First-principles data

At the r2SCAN molecular dynamics level, one impact of a neutral 25 eV Ar atom on Si(100)-(2×1):H (one H per dimer atom) after exchange of 3.4 H per nm² for F (straight down the normal, aimed 1.44 Å off the F atom sitting 1.5 Å above the top and 1.75 Å off the Si atom at the top, slab at 0 K, depth measured downward from the host's highest atom, negative above) (remark: one trajectory, not a mean) shows a kinetic energy carried by the projectile 1.2 fs into the trajectory of 25.01 eV, a kinetic energy carried by the projectile 7.1 fs into the trajectory of 24.91 eV, a kinetic energy carried by the projectile 13 fs into the trajectory of 24.04 eV, a kinetic energy carried by the projectile 19 fs into the trajectory of 21.14 eV, a kinetic energy carried by the projectile 25.4 fs into the trajectory of 18.98 eV and a kinetic energy carried by the projectile 32.1 fs into the trajectory of 18.00 eV.